Simulation summary

compound  system  functional  remark  pseudocubic lattice parameter, shortest axis [Å]  middle pseudocubic lattice parameter [Å]  longest edge of the pseudocubic cell [Å]
antipolar o-Hf₀.₅Zr₀.₅O₂ (Pbca) with 3.12% Ca cation substitution compensated by 1.56% vacancies on the O sublattice  in-plane cell vectors of the polar phase's (001) plane scaled by +2% biaxial strain, own orientation of lowest energy, one special quasi-random Zr₁₆Hf₁₅CaO₆₃ cell  LDA  not checked against measurements  4.898  5.101  5.303